Calculated properties

According to r2SCAN, a germanium dopant on a nitrogen site in wurtzite gallium nitride (N↑ − N↓ equivalent to 3 μB at q = +2 and 2 μB at q = +1, higher-lying local minimum at q = +1) has a generalized coordinate change ΔQ, charge states +2/+1 of 1.63 amu^½ Å and a maximum ionic displacement between the +2 and +1 charge states of 0.11 Å.
At the r2SCAN level, a bismuth dopant on an indium site in bixbyite indium oxide (In site type: 6 × O at mean 2.19 Å, spin polarization 1 μB at q = +1 and 0 μB at q = 0) shows a generalized coordinate change ΔQ, charge states +1/0 of 1.31 amu^½ Å and a maximum ionic displacement between the +1 and 0 charge states of 0.09 Å.
At the HSE06 level, a germanium interstitial defect in c-silicon (overall spin moment 0 μB when the defect charge is 0, 1 μB when it is -1) (remark: one charge would lose its carrier to a band) shows a generalized coordinate change ΔQ, charge states 0/-1 of 1.07 amu^½ Å and a maximum ionic displacement between the 0 and -1 charge states of 0.07 Å.
According to HSE06, an H interstitial defect near the Al2O3–Al0.25Ga0.75N(0001) interface (1.2 Å from interface 1 into the amorphous Al2O3 layer, Ga-polar Al0.25Ga0.75N(0001) in contact with a-Al2O3, +1 charge state bonded to 1 O, -1 charge state bonded to 1 Al) (remark: one site in one model; its depth differs with its charge; this method missed its lab check; includes rebonding) has an offset ΔQ of the potential energy minima in the configuration coordinate diagram, +1/-1 of 5.3 amu^½ Å.
According to HSE06, a complex of a gallium dopant on a silicon site and a silicon vacancy in zincblende SiGe (F-43m) (chemically ordered alloy, total spin moment of 1 μ_B in the -2 charge state and 0 μ_B in the -3 charge state) (remark: the same atoms are lower as another defect; the pair isn't bound at some charges) has a generalized coordinate change ΔQ, charge states -2/-3 of 2.42 amu^½ Å and a maximum ionic displacement between the -2 and -3 charge states of 0.13 Å.
At the r2SCAN level, an antimony dopant on a silicon site in beta-silicon nitride (overall spin moment 0 μB when the defect charge is +1, 1 μB when it is 0) (remark: one charge is never the lowest (negative U)) shows a generalized coordinate change ΔQ, charge states +1/0 of 2.41 amu^½ Å and a maximum ionic displacement between the +1 and 0 charge states of 0.23 Å.
According to DD-r2SCAN, Pd on Hf's site in monoclinic HfO2 (P21/c) (net spin 0 μB at charge -2 and 1 μB at charge -3) has a generalized coordinate change ΔQ, charge states -2/-3 of 2.25 amu^½ Å and a maximum ionic displacement between the -2 and -3 charge states of 0.20 Å.
At the HSE06 level, an O vacancy near the interface of Si4O5N2 on Si(001) (2.7 Å into the amorphous Si4O5N2 from interface 2, at a site bonded to 2 Si) (remark: one site in one model; one charge is only metastable; a lower state of another sort isn't counted; this method missed its lab check; includes rebonding) shows an offset ΔQ of the potential energy minima in the configuration coordinate diagram, +2/0 of 12.7 amu^½ Å.
At the HSE06 level, a gallium dopant on an aluminum site in sapphire (alumina) (overall spin moment 1 μB when the defect charge is +1, 0 μB when it is 0) shows a generalized coordinate change ΔQ, charge states +1/0 of 1.88 amu^½ Å and a maximum ionic displacement between the +1 and 0 charge states of 0.24 Å.
At the HSE06 level, O-vacancy defect near the interface between SiO2 and Si(110) (layer: amorphous SiO2, distance from interface 1: 0.2 Å, bonded atoms: 2 Si) (remark: one site in one model; one charge is only metastable; not converged with the cell's size; this method missed its lab check; includes rebonding) shows an offset ΔQ of the potential energy minima in the configuration coordinate diagram, +2/0 of 14.1 amu^½ Å.
According to DD-r2SCAN, Ti on Ga's site in zinc-blende GaAs (F-43m) (net spin 1 μB at charge 0 and 2 μB at charge -1) has a generalized coordinate change ΔQ, charge states 0/-1 of 1.25 amu^½ Å and a maximum ionic displacement between the 0 and -1 charge states of 0.04 Å.
According to HISS, a complex of an aluminum dopant on a gallium site and an oxygen vacancy in IGZO (P2/m) (with an ordered cation distribution, O site with local environment 1 Ga + 3 In, mean neighbour distance 2.15 Å, net spin moment 1 μB when the charge is +1 and 0 μB when it is 0, in a metastable geometry when it is 0) (remark: one charge is never the lowest (negative U); the pair isn't bound at some charges) has a generalized coordinate change ΔQ, charge states +1/0 of 4.00 amu^½ Å and a maximum ionic displacement between the +1 and 0 charge states of 0.23 Å.